Calculated properties

Sr₂Ag₂Zn₁₅ (space group No. 166) was studied in DFT-r2SCAN, where its ε′(633 nm) equals -13 and its imaginary part of the dielectric function at 633 nm equals 22.
Within DFT-r2SCAN, FrY2F7 (space group Cmmm) is found to have a calculated energy band gap of 7.27 eV.
Within DFT-r2SCAN, Pt₂InGe (space group No. 57) is found to have a DOS at EF with SOC of 0.35 per eV per atom.
Ni₄InSe₈ (space group No. 216) was studied in DFT-r2SCAN, where its Vzz(Ni) equals -0.49 ×10²¹ V/m², its EFG asymmetry parameter η at the Ni site equals 0.00, its magnitude of the Ni quadrupole coupling constant equals 1.92 MHz, its highest Ni NQR frequency equals 0.960 MHz and its Vzz(In) equals 0.00 ×10²¹ V/m².